GGA-PBEsol run on MgCdZn2O4 in Pm, -1% biaxial strain in the (010) plane finished: lowest optical-branch frequency at the BZ center (negative for an imaginary mode) = 67.78 cm-1
r²SCAN run on Np (neptunium) in P4/nmm, +3% biaxial strain in the (001) plane finished: lowest optical-branch frequency at the BZ center (negative for an imaginary mode) = 62.85 cm-1